We ran r²SCAN+rVV10 on ordered CsVBr2.5Cl0.5 (Amm2, orthorhombic) (remark: not the ground state) and found that its average electron effective mass is 1.05 m0.